r2SCAN predicts that Ru on Ga's site in wurtzite GaN (P63mc) (net spin 1 μB at charge 0 and 2 μB at charge -1, in a metastable form at charge -1) (remark: the carrier changes its orbital on the way; one charge would lose its carrier to a band; such barriers missed their lab check, and real ones can be far lower) has a classical capture barrier from the configuration-coordinate curves (electron capture at charge 0) of 0.28 eV, a Marcus capture barrier (electron capture at charge 0) of 0.27 eV and a Marcus capture barrier (hole capture at charge -1) of 1.91 eV.
HISS predicts that the germanium–vacancy pair in Si (total magnetic moment 0 μB for q = 0 and 1 μB for q = -1, metastable configuration at q = -1) (remark: the spin is unsure; a lower electronic state was found; from an extrapolated curve; such barriers missed their lab check, and real ones can be far lower) has a classical capture barrier from the configuration-coordinate curves (electron capture at charge 0) of 0.09 eV.
r2SCAN gives a lutetium atom occupying a hafnium lattice site in o-HfO2 (Pca21) (total spin moment of 2 μB in the +1 charge state and 1 μB in the 0 charge state) (remark: the same atoms are lower as another defect; one charge would lose its carrier to a band; from an extrapolated curve; such barriers missed their lab check, and real ones can be far lower) a classical capture barrier from the configuration-coordinate curves (hole capture at charge 0) of 0.19 eV and a Marcus capture barrier (hole capture at charge 0) of 0.19 eV.
HSE06 gives a niobium atom occupying a silicon lattice site in beta-Si3N4 (total spin moment of 1 μB in the -2 charge state and 0 μB in the -3 charge state) (remark: one charge is never the lowest (negative U); one vibration describes it poorly; such barriers missed their lab check, and real ones can be far lower) a classical capture barrier from the configuration-coordinate curves (electron capture at charge -2) of 0.76 eV.
r2SCAN predicts that a vanadium atom occupying a gallium lattice site in InGaZnO4 (P2/m) (cation-ordered structure, total magnetic moment 1 μB for q = +1 and 2 μB for q = 0) (remark: the carrier changes its orbital on the way; one charge would lose its carrier to a band; such barriers missed their lab check, and real ones can be far lower) has a classical capture barrier from the configuration-coordinate curves (hole capture at charge 0) of 0.30 eV.
HISS gives Pd on Si's site in 4H-SiC (P63mc) (on the hexagonal site of Si, net spin 2 μB at charge 0 and 3 μB at charge -1) (remark: such barriers missed their lab check, and real ones can be far lower) a classical capture barrier from the configuration-coordinate curves (electron capture at charge 0) of 1.97 eV, a Marcus capture barrier (electron capture at charge 0) of 2.26 eV and a Marcus capture barrier (hole capture at charge -1) of 1.52 eV.
HSE06 gives a tungsten atom occupying a zirconium lattice site in monoclinic ZrO2 (P21/c) (total spin moment of 0 μB in the +2 charge state and 1 μB in the +1 charge state) (remark: such barriers missed their lab check, and real ones can be far lower) a classical capture barrier from the configuration-coordinate curves (electron capture at charge +2) of 0.56 eV and a Marcus capture barrier (electron capture at charge +2) of 0.56 eV.